Simulation summary

According to DD-r2SCAN, interstitial H next to interstitial N in monoclinic HfO2 (P21/c) (net spin 1 μB at charge +3 and 0 μB at charge +2, in a metastable form at charge +2) (remark: the pair isn't bound at some charges; such values missed their lab check) has a structural relaxation energy of the q = +3 state from the atomic positions of the q = +2 state of 1.94 eV, an electron–phonon coupling strength (Huang–Rhys factor) in charge state +3, from the geometry of charge state +2 of 57, a ħΩ (charge +3, +3/+2 configuration coordinate) of 31 meV, a structural relaxation energy of the q = +2 state from the atomic positions of the q = +3 state of 2.09 eV, an electron–phonon coupling strength (Huang–Rhys factor) in charge state +2, from the geometry of charge state +3 of 41 and a ħΩ (charge +2, +3/+2 configuration coordinate) of 47 meV. According to DD-r2SCAN, a nearest-neighbor Pt_Si–Sn_Si pair in diamond cubic silicon (net magnetization 0 μB (q = +2), 1 μB (q = +1)) (remark: such values missed their lab check) has a structural relaxation energy of the q = +2 state from the atomic positions of the q = +1 state of 0.11 eV, an electron–phonon coupling strength (Huang–Rhys factor) in charge state +2, from the geometry of charge state +1 of 8.3, a ħΩ (charge +2, +2/+1 configuration coordinate) of 14 meV, a structural relaxation energy of the q = +1 state from the atomic positions of the q = +2 state of 0.13 eV, an electron–phonon coupling strength (Huang–Rhys factor) in charge state +1, from the geometry of charge state +2 of 9.4 and a ħΩ (charge +1, +2/+1 configuration coordinate) of 14 meV. At the DD-r2SCAN level, a nearest-neighbor V_N–V_Si pair in beta-silicon nitride (P6₃/m, no. 176) (3-coordinate N site, mean N–Si bond length 1.73 Å, spin-only moments 2 μB (charge +1) and 1 μB (charge 0)) (remark: such values missed their lab check) shows a structural relaxation energy of the q = +1 state from the atomic positions of the q = 0 state of 0.88 eV, an electron–phonon coupling strength (Huang–Rhys factor) in charge state +1, from the geometry of charge state 0 of 13, a ħΩ (charge +1, +1/0 configuration coordinate) of 58 meV, a structural relaxation energy of the q = 0 state from the atomic positions of the q = +1 state of 0.98 eV, an electron–phonon coupling strength (Huang–Rhys factor) in charge state 0, from the geometry of charge state +1 of 15 and a ħΩ (charge 0, +1/0 configuration coordinate) of 57 meV. At the HISS level, the Feᵢ defect in 4H-silicon carbide (P6₃mc, no. 186) (total magnetic moment 3 μB for q = +1 and 2 μB for q = 0, metastable configuration at q = +1) (remark: such values missed their lab check) shows a structural relaxation energy of the q = +1 state from the atomic positions of the q = 0 state of 0.43 eV, an electron–phonon coupling strength (Huang–Rhys factor) in charge state +1, from the geometry of charge state 0 of 6.6, a ħΩ (charge +1, +1/0 configuration coordinate) of 58 meV, a structural relaxation energy of the q = 0 state from the atomic positions of the q = +1 state of 0.42 eV, an electron–phonon coupling strength (Huang–Rhys factor) in charge state 0, from the geometry of charge state +1 of 6.3 and a ħΩ (charge 0, +1/0 configuration coordinate) of 59 meV. According to r²SCAN, the Ruᵢ defect in wurtzite gallium nitride (total magnetic moment 1 μB for q = +1 and 0 μB for q = 0, metastable configuration at q = 0) (remark: one charge is never the lowest (negative U); one charge would lose its carrier to a band; such values missed their lab check) has a structural relaxation energy of the q = +1 state from the atomic positions of the q = 0 state of 1.15 eV, an electron–phonon coupling strength (Huang–Rhys factor) in charge state +1, from the geometry of charge state 0 of 57, a ħΩ (charge +1, +1/0 configuration coordinate) of 18 meV, a ħΩ (charge 0, +1/0 configuration coordinate) of 17 meV and an emission FWHM at 0 K for hole capture in charge state 0 of 0.35 eV. According to DD-r2SCAN, As on Si's site next to interstitial H in α-quartz SiO2 (P3221) (net spin 0 μB at charge 0 and 1 μB at charge -1) (remark: it has rearranged away from the named sites; one charge is never the lowest (negative U); such values missed their lab check) has a structural relaxation energy of the q = 0 state from the atomic positions of the q = -1 state of 3.06 eV.